At the PET-OMAD-S (machine-learned potential) level, NbMo2 (Fmmm) shows a mean atomic volume of 16.0 Å^3/atom.
At the PET-MAD-S 1.6 (machine-learned potential) level, Li2PdPt2SN8 (No. 12) shows a mean atomic volume of 10.7 Å^3/atom.